Relaxed structures from a DFT study of interstitial B at the Si core of the Frank partial of vacancy type in SiC (P63mc)

They can include metastable forms and reference structures, such as a clean host or a free molecule. Learned potentials proposed many of the starting structures, and made any amorphous part.

The defect in the perfect supercell (BC384Si384, charge +1), relaxed in r2SCAN:
769
Lattice="15.992 -20.1532 0 15.992 20.1532 0 0 0 12.3107" pbc="T T T"
C 17.788 -15.725 0.005
Si 16.006 -15.112 0
C 10.66 -13.226 0
C 15.996 -13.231 0.001
Si 14.217 -12.595 -0.001
C 8.885 -10.7 0
C 14.217 -10.704 0
C 19.549 -10.699 -0.001
Si 10.661 -10.077 -0.001
Si 15.994 -10.077 0
Si 21.326 -10.075 -0.001
C 10.662 -8.189 0
C 15.993 -8.191 0
C 21.323 -8.188 0
Si 7.108 -7.556 0
Si 12.439 -7.559 0
Si 17.769 -7.558 0
Si 23.099 -7.558 0
C 7.106 -5.66 0.001
C 12.439 -5.665 0
C 17.768 -5.664 0
C 23.098 -5.663 0
Si 5.331 -5.036 -0.001
Si 10.663 -5.04 0
Si 15.992 -5.04 0
Si 21.32 -5.04 0
Si 26.648 -5.042 0.001
C 10.663 -3.151 0
C 15.992 -3.152 0
C 21.32 -3.151 0
C 26.648 -3.151 0.001
C 5.329 -3.145 0.001
Si 8.889 -2.519 0
Si 14.216 -2.52 0
Si 19.543 -2.52 0
Si 24.87 -2.521 0
C 8.891 -0.624 -0.001
C 14.217 -0.626 0
C 19.544 -0.625 0
C 24.872 -0.626 0.001
Si 10.669 0 0
Si 15.993 -0.001 0
Si 21.318 -0.001 0
Si 26.648 -0.005 0.005
C 10.669 1.888 -0.001
C 15.994 1.888 0
C 21.319 1.888 0
Si 12.445 2.519 0
Si 17.77 2.519 0
Si 23.093 2.519 -0.001
C 12.444 4.414 0
C 17.771 4.415 0
C 23.098 4.414 -0.001
Si 10.669 5.039 0
Si 15.995 5.038 0
Si 21.321 5.039 0
C 10.665 6.927 0
C 15.994 6.928 0
C 21.323 6.928 0
Si 8.89 7.559 0
Si 14.218 7.557 0
Si 19.546 7.559 0
Si 24.874 7.559 0
C 8.886 9.453 0
C 14.217 9.453 0
C 19.546 9.455 0
Si 10.663 10.075 0
Si 15.993 10.076 0
Si 21.323 10.079 0.001
C 10.661 11.963 0
C 15.992 11.968 0
C 21.322 11.97 0.001
Si 12.436 12.591 0
Si 17.768 12.598 0.001
C 12.434 14.486 -0.001
C 17.766 14.5 0
Si 15.989 15.113 0.001
C 15.981 17.02 -0.001
C 16.072 -18.291 0.077
B 16.097 -19.165 1.539
Si 14.954 -17.575 1.539
C 15.097 -15.725 1.539
Si 13.306 -15.099 1.539
Si 18.683 -15.098 1.539
C 13.325 -13.222 1.539
C 18.667 -13.218 1.539
Si 11.545 -12.591 1.539
Si 16.888 -12.594 1.539
C 11.55 -10.701 1.539
C 16.883 -10.703 1.539
C 22.214 -10.699 1.539
Si 7.996 -10.075 1.539
Si 13.328 -10.078 1.539
Si 18.66 -10.076 1.539
C 7.996 -8.187 1.539
C 13.328 -8.191 1.539
C 18.658 -8.189 1.539
C 23.988 -8.189 1.539
Si 9.774 -7.558 1.539
Si 15.104 -7.559 1.539
Si 20.434 -7.557 1.539
Si 25.764 -7.559 1.539
C 9.773 -5.663 1.539
C 15.104 -5.665 1.539
C 20.433 -5.664 1.539
C 25.762 -5.664 1.539
Si 7.998 -5.038 1.539
Si 13.328 -5.04 1.539
Si 18.656 -5.04 1.539
Si 23.984 -5.04 1.539
C 13.328 -3.152 1.539
C 18.656 -3.152 1.539
C 23.984 -3.152 1.539
C 29.308 -3.16 1.539
C 2.644 -3.11 1.539
C 7.998 -3.149 1.539
Si 6.224 -2.516 1.539
Si 11.553 -2.52 1.539
Si 16.88 -2.52 1.539
Si 22.207 -2.52 1.539
Si 27.533 -2.512 1.539
C 6.228 -0.621 1.539
C 11.554 -0.625 1.539
C 16.88 -0.626 1.539
C 22.207 -0.626 1.539
C 27.558 -0.617 1.539
C 0.922 -0.505 1.539
Si 2.744 0.024 1.539
Si 8.008 0.002 1.539
Si 13.331 -0.001 1.539
Si 18.656 -0.001 1.539
Si 23.981 -0.002 1.539
Si 29.368 0.02 1.539
C 2.724 1.91 1.539
C 8.009 1.89 1.539
C 13.331 1.888 1.539
C 18.657 1.888 1.539
C 23.979 1.887 1.539
C 29.241 1.906 1.539
Si 4.493 2.537 1.539
Si 9.786 2.521 1.539
Si 15.107 2.519 1.539
Si 20.432 2.519 1.539
Si 25.749 2.519 1.539
C 4.464 4.425 1.539
C 9.781 4.415 1.539
C 15.107 4.414 1.539
C 20.434 4.415 1.539
C 25.761 4.414 1.539
Si 8.008 5.041 1.539
Si 13.332 5.038 1.539
Si 18.658 5.039 1.539
Si 23.983 5.039 1.539
C 8.001 6.928 1.539
C 13.33 6.927 1.539
C 18.659 6.928 1.539
C 23.987 6.928 1.539
Si 6.226 7.561 1.539
Si 11.554 7.557 1.539
Si 16.882 7.558 1.539
Si 22.21 7.559 1.539
C 11.552 9.452 1.539
C 16.882 9.455 1.539
C 22.211 9.455 1.539
Si 7.999 10.077 1.539
Si 13.328 10.075 1.539
Si 18.658 10.078 1.539
C 13.327 11.965 1.539
C 18.656 11.97 1.539
Si 15.102 12.594 1.539
Si 20.431 12.602 1.539
C 15.101 14.494 1.539
C 20.426 14.505 1.539
Si 13.317 15.103 1.539
Si 18.648 15.128 1.539
Si 16.852 17.65 1.539
C 16.072 -18.291 3
Si 17.842 -17.604 3.084
C 17.788 -15.725 3.073
Si 16.006 -15.112 3.078
C 10.66 -13.226 3.078
C 15.996 -13.231 3.077
C 21.33 -13.222 3.079
Si 14.217 -12.595 3.079
Si 19.555 -12.589 3.079
C 8.885 -10.7 3.078
C 14.217 -10.704 3.078
C 19.549 -10.699 3.079
Si 10.661 -10.077 3.078
Si 15.994 -10.077 3.078
Si 21.326 -10.075 3.078
C 10.662 -8.189 3.078
C 15.993 -8.191 3.078
C 21.323 -8.188 3.078
Si 7.108 -7.556 3.077
Si 12.439 -7.559 3.078
Si 17.769 -7.558 3.078
Si 23.099 -7.558 3.078
C 7.106 -5.66 3.077
C 12.439 -5.665 3.078
C 17.768 -5.664 3.078
C 23.098 -5.663 3.078
Si 5.331 -5.036 3.078
Si 10.663 -5.04 3.078
Si 15.992 -5.04 3.078
Si 21.32 -5.04 3.078
Si 26.648 -5.042 3.077
C 10.663 -3.151 3.078
C 15.992 -3.152 3.078
C 21.32 -3.151 3.078
C 26.648 -3.151 3.077
C 5.329 -3.145 3.077
Si 3.558 -2.51 3.081
Si 8.889 -2.519 3.078
Si 14.216 -2.52 3.078
Si 19.543 -2.52 3.078
Si 24.87 -2.521 3.077
C 30.156 -0.666 3.112
C 3.574 -0.616 3.087
C 8.891 -0.624 3.078
C 14.217 -0.626 3.078
C 19.544 -0.625 3.078
C 24.872 -0.626 3.076
Si 5.355 0.006 3.084
Si 10.669 0 3.078
Si 15.993 -0.001 3.078
Si 21.318 -0.001 3.078
Si 26.648 -0.005 3.072
C 5.356 1.894 3.082
C 10.669 1.888 3.078
C 15.994 1.888 3.078
C 21.319 1.888 3.078
C 26.63 1.885 3.083
Si 7.13 2.524 3.081
Si 12.445 2.519 3.078
Si 17.77 2.519 3.078
Si 23.093 2.519 3.079
Si 28.385 2.527 3.086
C 7.12 4.417 3.079
C 12.444 4.414 3.078
C 17.771 4.415 3.078
C 23.098 4.414 3.078
C 28.423 4.417 3.079
Si 5.348 5.046 3.08
Si 10.669 5.039 3.078
Si 15.995 5.038 3.078
Si 21.321 5.039 3.078
Si 26.643 5.041 3.079
C 10.665 6.927 3.078
C 15.994 6.928 3.078
C 21.323 6.928 3.078
Si 8.89 7.559 3.078
Si 14.218 7.557 3.078
Si 19.546 7.559 3.078
Si 24.874 7.559 3.078
C 8.886 9.453 3.078
C 14.217 9.453 3.078
C 19.546 9.455 3.077
Si 10.663 10.075 3.078
Si 15.993 10.076 3.078
Si 21.323 10.079 3.077
C 10.661 11.963 3.078
C 15.992 11.968 3.077
C 21.322 11.97 3.076
Si 12.436 12.591 3.078
Si 17.768 12.598 3.077
C 12.434 14.486 3.079
C 17.766 14.5 3.077
Si 15.989 15.113 3.076
C 15.981 17.02 3.079
Si 14.183 17.604 3.089
Si 31.894 -0.096 3.173
Si 15.093 -17.658 4.594
C 15.113 -15.767 4.599
Si 13.327 -15.12 4.613
Si 18.672 -15.107 4.62
C 13.332 -13.234 4.616
C 18.664 -13.224 4.617
Si 11.55 -12.598 4.617
Si 16.886 -12.596 4.618
C 11.552 -10.704 4.616
C 16.882 -10.705 4.617
C 22.214 -10.7 4.617
Si 7.996 -10.076 4.617
Si 13.328 -10.079 4.617
Si 18.66 -10.076 4.617
C 7.996 -8.188 4.616
C 13.328 -8.191 4.617
C 18.657 -8.19 4.617
C 23.988 -8.189 4.617
Si 9.774 -7.558 4.617
Si 15.104 -7.559 4.617
Si 20.434 -7.558 4.617
Si 25.764 -7.56 4.617
C 9.773 -5.663 4.616
C 15.104 -5.665 4.617
C 20.433 -5.664 4.616
C 25.762 -5.664 4.616
Si 7.998 -5.039 4.616
Si 13.328 -5.04 4.617
Si 18.656 -5.04 4.617
Si 23.984 -5.04 4.617
C 13.328 -3.152 4.617
C 18.656 -3.152 4.616
C 23.984 -3.151 4.617
C 29.305 -3.168 4.626
C 2.667 -3.148 4.617
C 7.998 -3.15 4.616
Si 6.224 -2.518 4.617
Si 11.553 -2.52 4.617
Si 16.88 -2.52 4.616
Si 22.206 -2.52 4.616
Si 27.527 -2.528 4.62
C 0.9 -0.636 4.634
C 6.231 -0.623 4.62
C 11.554 -0.625 4.617
C 16.88 -0.626 4.616
C 22.207 -0.626 4.616
C 27.521 -0.631 4.623
Si 2.683 0.005 4.618
Si 8.009 0.001 4.619
Si 13.331 -0.001 4.617
Si 18.656 -0.001 4.616
Si 23.981 -0.002 4.616
Si 29.284 -0.016 4.636
C 2.691 1.889 4.622
C 8.009 1.889 4.619
C 13.332 1.888 4.617
C 18.657 1.888 4.617
C 23.98 1.887 4.619
C 29.31 1.876 4.604
Si 4.47 2.523 4.621
Si 9.785 2.52 4.618
Si 15.107 2.519 4.617
Si 20.432 2.519 4.617
Si 25.75 2.518 4.621
C 4.453 4.416 4.617
C 9.781 4.415 4.617
C 15.107 4.414 4.617
C 20.434 4.415 4.617
C 25.762 4.413 4.618
Si 8.007 5.04 4.618
Si 13.332 5.038 4.617
Si 18.658 5.039 4.617
Si 23.984 5.039 4.617
C 8.001 6.928 4.617
C 13.33 6.927 4.616
C 18.659 6.928 4.616
C 23.988 6.927 4.617
Si 6.226 7.561 4.618
Si 11.554 7.557 4.617
Si 16.882 7.558 4.616
Si 22.21 7.559 4.617
C 11.552 9.452 4.617
C 16.882 9.454 4.616
C 22.211 9.455 4.616
Si 7.998 10.076 4.617
Si 13.328 10.074 4.617
Si 18.658 10.077 4.616
C 13.327 11.964 4.617
C 18.657 11.969 4.615
Si 15.103 12.594 4.616
Si 20.435 12.597 4.617
C 15.101 14.493 4.615
C 20.434 14.494 4.616
Si 13.318 15.1 4.621
Si 18.659 15.113 4.618
Si 16.884 17.618 4.628
C 15.998 -18.276 6.134
Si 17.781 -17.633 6.152
C 17.776 -15.743 6.153
Si 15.999 -15.127 6.152
C 10.663 -13.229 6.155
C 15.993 -13.239 6.152
C 21.328 -13.226 6.156
Si 14.217 -12.6 6.155
Si 19.552 -12.593 6.157
C 8.886 -10.701 6.155
C 14.217 -10.706 6.155
C 19.548 -10.702 6.156
Si 10.662 -10.079 6.155
Si 15.993 -10.08 6.156
Si 21.325 -10.076 6.156
C 10.662 -8.191 6.155
C 15.993 -8.192 6.156
C 21.322 -8.189 6.155
Si 7.108 -7.557 6.155
Si 12.439 -7.559 6.155
Si 17.769 -7.559 6.155
Si 23.099 -7.558 6.155
C 7.108 -5.662 6.155
C 12.439 -5.665 6.155
C 17.768 -5.665 6.155
C 23.097 -5.664 6.155
Si 5.333 -5.039 6.156
Si 10.663 -5.04 6.155
Si 15.992 -5.04 6.155
Si 21.32 -5.04 6.155
Si 26.647 -5.045 6.156
C 10.664 -3.152 6.155
C 15.992 -3.152 6.155
C 21.32 -3.151 6.155
C 26.645 -3.155 6.158
C 5.333 -3.149 6.155
Si 3.559 -2.519 6.157
Si 8.889 -2.52 6.155
Si 14.216 -2.52 6.155
Si 19.543 -2.52 6.155
Si 24.868 -2.522 6.156
C 3.559 -0.623 6.156
C 8.892 -0.625 6.156
C 14.217 -0.626 6.155
C 19.543 -0.625 6.155
C 24.867 -0.626 6.157
C 30.203 -0.632 6.158
Si 5.342 0.001 6.157
Si 10.669 -0.001 6.156
Si 15.993 -0.001 6.155
Si 21.318 -0.001 6.155
Si 26.638 -0.004 6.159
C 5.344 1.888 6.159
C 10.67 1.888 6.156
C 15.994 1.888 6.155
C 21.319 1.888 6.156
C 26.651 1.886 6.156
Si 7.123 2.521 6.158
Si 12.446 2.519 6.156
Si 17.769 2.519 6.155
Si 23.093 2.519 6.157
Si 28.425 2.517 6.157
C 7.116 4.415 6.156
C 12.444 4.414 6.155
C 17.771 4.415 6.155
C 23.098 4.414 6.156
C 28.434 4.409 6.154
Si 5.342 5.041 6.157
Si 10.669 5.038 6.156
Si 15.995 5.038 6.155
Si 21.321 5.039 6.156
Si 26.652 5.037 6.155
C 10.666 6.927 6.155
C 15.995 6.927 6.155
C 21.323 6.928 6.155
Si 8.89 7.558 6.156
Si 14.218 7.557 6.155
Si 19.546 7.559 6.155
Si 24.876 7.557 6.155
C 8.886 9.452 6.155
C 14.217 9.452 6.155
C 19.546 9.455 6.155
Si 10.663 10.074 6.155
Si 15.993 10.075 6.155
Si 21.323 10.077 6.155
C 10.66 11.962 6.155
C 15.992 11.966 6.155
C 21.323 11.967 6.155
Si 12.436 12.589 6.157
Si 17.769 12.595 6.155
C 12.433 14.483 6.158
C 17.768 14.492 6.155
Si 15.99 15.107 6.157
C 15.988 16.998 6.158
Si 14.207 17.622 6.157
Si 15.987 20.143 6.168
Si 15.101 -17.638 7.694
C 15.108 -15.749 7.694
Si 13.328 -15.118 7.694
Si 18.666 -15.116 7.694
C 13.329 -13.233 7.694
C 18.661 -13.23 7.694
Si 11.551 -12.598 7.694
Si 16.883 -12.603 7.694
C 11.551 -10.704 7.694
C 16.881 -10.709 7.694
C 22.213 -10.701 7.694
Si 7.997 -10.077 7.694
Si 13.328 -10.08 7.694
Si 18.658 -10.078 7.694
C 7.997 -8.188 7.694
C 13.328 -8.192 7.694
C 18.657 -8.191 7.694
C 23.987 -8.19 7.694
Si 9.774 -7.559 7.694
Si 15.104 -7.56 7.694
Si 20.434 -7.558 7.694
Si 25.763 -7.561 7.694
C 9.774 -5.664 7.694
C 15.104 -5.666 7.694
C 20.433 -5.664 7.694
C 25.76 -5.666 7.694
Si 7.998 -5.04 7.694
Si 13.328 -5.041 7.694
Si 18.656 -5.04 7.694
Si 23.983 -5.041 7.694
C 7.999 -3.151 7.694
C 13.328 -3.152 7.694
C 18.656 -3.152 7.694
C 23.982 -3.152 7.694
C 29.312 -3.157 7.694
C 2.666 -3.149 7.694
Si 6.225 -2.519 7.694
Si 11.553 -2.52 7.694
Si 16.88 -2.52 7.694
Si 22.205 -2.52 7.694
Si 27.533 -2.525 7.694
C 0.892 -0.629 7.694
C 6.226 -0.624 7.694
C 11.555 -0.626 7.694
C 16.88 -0.626 7.694
C 22.205 -0.625 7.694
C 27.535 -0.628 7.694
Si 2.672 -0.001 7.694
Si 8.006 0 7.694
Si 13.331 -0.001 7.694
Si 18.656 -0.001 7.694
Si 23.978 -0.001 7.694
Si 29.309 -0.008 7.694
C 2.668 1.887 7.694
C 8.008 1.888 7.694
C 13.332 1.887 7.694
C 18.656 1.888 7.694
C 23.985 1.888 7.694
C 29.32 1.881 7.694
Si 4.453 2.521 7.694
Si 9.784 2.52 7.694
Si 15.108 2.519 7.694
Si 20.431 2.519 7.694
Si 25.76 2.519 7.694
C 4.449 4.414 7.694
C 9.78 4.414 7.694
C 15.107 4.414 7.694
C 20.434 4.415 7.694
C 25.766 4.412 7.694
Si 8.005 5.039 7.694
Si 13.332 5.038 7.694
Si 18.658 5.039 7.694
Si 23.986 5.038 7.694
C 8.001 6.927 7.694
C 13.33 6.927 7.694
C 18.659 6.928 7.694
C 23.989 6.926 7.694
Si 6.226 7.559 7.694
Si 11.554 7.557 7.694
Si 16.882 7.558 7.694
Si 22.211 7.558 7.694
C 11.552 9.451 7.694
C 16.881 9.454 7.694
C 22.212 9.454 7.694
Si 7.998 10.076 7.694
Si 13.328 10.073 7.694
Si 18.658 10.076 7.694
C 13.327 11.961 7.694
C 18.658 11.967 7.694
Si 15.102 12.591 7.694
Si 20.435 12.596 7.694
C 15.1 14.488 7.694
C 20.435 14.492 7.694
Si 13.321 15.105 7.694
Si 18.659 15.112 7.694
Si 16.881 17.627 7.694
Si 17.781 -17.633 9.237
C 17.776 -15.743 9.235
Si 15.999 -15.127 9.236
C 10.663 -13.229 9.233
C 15.993 -13.239 9.236
C 21.328 -13.226 9.232
Si 14.217 -12.6 9.233
Si 19.552 -12.593 9.231
C 8.886 -10.701 9.233
C 14.217 -10.706 9.233
C 19.548 -10.702 9.232
Si 10.662 -10.079 9.233
Si 15.993 -10.08 9.232
Si 21.325 -10.076 9.232
C 10.662 -8.191 9.233
C 15.993 -8.192 9.233
C 21.322 -8.189 9.233
Si 7.108 -7.557 9.233
Si 12.439 -7.559 9.233
Si 17.769 -7.559 9.233
Si 23.099 -7.558 9.233
C 7.108 -5.662 9.233
C 12.439 -5.665 9.233
C 17.768 -5.665 9.233
C 23.097 -5.664 9.233
Si 5.333 -5.039 9.233
Si 10.663 -5.04 9.233
Si 15.992 -5.04 9.233
Si 21.32 -5.04 9.233
Si 26.647 -5.045 9.232
C 10.664 -3.152 9.233
C 15.992 -3.152 9.233
C 21.32 -3.151 9.233
C 26.645 -3.155 9.23
C 5.333 -3.149 9.233
Si 3.559 -2.519 9.231
Si 8.889 -2.52 9.233
Si 14.216 -2.52 9.233
Si 19.543 -2.52 9.233
Si 24.868 -2.522 9.232
C 3.559 -0.623 9.232
C 8.892 -0.625 9.232
C 14.217 -0.626 9.233
C 19.543 -0.625 9.233
C 24.867 -0.626 9.231
C 30.203 -0.632 9.23
Si 5.342 0.001 9.231
Si 10.669 -0.001 9.232
Si 15.993 -0.001 9.233
Si 21.318 -0.001 9.233
Si 26.638 -0.004 9.229
C 5.344 1.888 9.229
C 10.67 1.888 9.232
C 15.994 1.888 9.233
C 21.319 1.888 9.232
C 26.651 1.886 9.233
Si 7.123 2.521 9.231
Si 12.446 2.519 9.233
Si 17.769 2.519 9.233
Si 23.093 2.519 9.232
Si 28.425 2.517 9.231
C 7.116 4.415 9.232
C 12.444 4.414 9.233
C 17.771 4.415 9.233
C 23.098 4.414 9.232
C 28.434 4.409 9.234
Si 5.342 5.041 9.231
Si 10.669 5.038 9.232
Si 15.995 5.038 9.233
Si 21.321 5.039 9.233
Si 26.652 5.037 9.233
C 10.666 6.927 9.233
C 15.995 6.927 9.233
C 21.323 6.928 9.233
Si 8.89 7.558 9.232
Si 14.218 7.557 9.233
Si 19.546 7.559 9.233
Si 24.876 7.557 9.233
C 8.886 9.452 9.233
C 14.217 9.452 9.233
C 19.546 9.455 9.233
Si 10.663 10.074 9.233
Si 15.993 10.075 9.233
Si 21.323 10.077 9.233
C 10.66 11.962 9.233
C 15.992 11.966 9.233
C 21.323 11.967 9.233
Si 12.436 12.589 9.232
Si 17.769 12.595 9.233
C 12.433 14.483 9.23
C 17.768 14.492 9.233
Si 15.99 15.107 9.231
C 15.988 16.998 9.231
Si 14.207 17.622 9.231
Si 15.987 20.143 9.221
C 15.998 -18.276 9.254
Si 15.093 -17.658 10.794
C 15.113 -15.767 10.789
Si 13.327 -15.12 10.775
Si 18.672 -15.107 10.768
C 13.332 -13.234 10.772
C 18.664 -13.224 10.771
Si 11.55 -12.598 10.772
Si 16.886 -12.596 10.771
C 11.552 -10.704 10.772
C 16.882 -10.705 10.772
C 22.214 -10.7 10.771
Si 7.996 -10.076 10.772
Si 13.328 -10.079 10.771
Si 18.66 -10.076 10.771
C 7.996 -8.188 10.772
C 13.328 -8.191 10.772
C 18.657 -8.19 10.771
C 23.988 -8.189 10.772
Si 9.774 -7.558 10.772
Si 15.104 -7.559 10.771
Si 20.434 -7.558 10.772
Si 25.764 -7.56 10.772
C 9.773 -5.663 10.772
C 15.104 -5.665 10.772
C 20.433 -5.664 10.772
C 25.762 -5.664 10.772
Si 7.998 -5.039 10.772
Si 13.328 -5.04 10.772
Si 18.656 -5.04 10.772
Si 23.984 -5.04 10.772
C 13.328 -3.152 10.772
C 18.656 -3.152 10.772
C 23.984 -3.151 10.772
C 29.305 -3.168 10.762
C 2.667 -3.148 10.772
C 7.998 -3.15 10.772
Si 6.224 -2.518 10.771
Si 11.553 -2.52 10.772
Si 16.88 -2.52 10.772
Si 22.206 -2.52 10.772
Si 27.527 -2.528 10.768
C 0.9 -0.636 10.754
C 6.231 -0.623 10.768
C 11.554 -0.625 10.772
C 16.88 -0.626 10.772
C 22.207 -0.626 10.772
C 27.521 -0.631 10.765
Si 2.684 0.005 10.77
Si 8.009 0.001 10.769
Si 13.331 -0.001 10.772
Si 18.656 -0.001 10.772
Si 23.981 -0.002 10.772
Si 29.284 -0.016 10.752
C 2.691 1.889 10.766
C 8.009 1.889 10.769
C 13.332 1.888 10.772
C 18.657 1.888 10.772
C 23.98 1.887 10.769
C 29.31 1.876 10.785
Si 4.47 2.523 10.767
Si 9.785 2.52 10.77
Si 15.107 2.519 10.772
Si 20.432 2.519 10.771
Si 25.75 2.518 10.767
C 4.453 4.416 10.772
C 9.781 4.415 10.771
C 15.107 4.414 10.772
C 20.434 4.415 10.772
C 25.762 4.413 10.77
Si 8.007 5.04 10.77
Si 13.332 5.038 10.772
Si 18.658 5.039 10.772
Si 23.984 5.039 10.771
C 8.001 6.928 10.771
C 13.33 6.927 10.772
C 18.659 6.928 10.772
C 23.988 6.927 10.771
Si 6.226 7.561 10.77
Si 11.554 7.557 10.772
Si 16.882 7.558 10.772
Si 22.21 7.559 10.772
C 11.552 9.452 10.772
C 16.882 9.454 10.772
C 22.211 9.455 10.772
Si 7.998 10.076 10.771
Si 13.328 10.074 10.772
Si 18.658 10.077 10.772
C 13.327 11.964 10.772
C 18.657 11.969 10.773
Si 15.103 12.594 10.772
Si 20.435 12.597 10.772
C 15.101 14.493 10.773
C 20.434 14.494 10.772
Si 13.318 15.1 10.767
Si 18.659 15.113 10.771
Si 16.884 17.618 10.76
Si 31.894 -0.096 12.215
Si 17.842 -17.604 12.304
C 21.33 -13.222 12.309
Si 19.555 -12.589 12.309
Si 3.558 -2.51 12.307
C 30.156 -0.665 12.276
C 3.574 -0.616 12.301
Si 5.355 0.006 12.305
C 5.356 1.894 12.306
C 26.63 1.885 12.305
Si 7.13 2.524 12.308
Si 28.385 2.527 12.303
C 7.12 4.417 12.309
C 28.423 4.417 12.309
Si 5.348 5.046 12.308
Si 26.643 5.041 12.309
Si 14.183 17.604 12.299
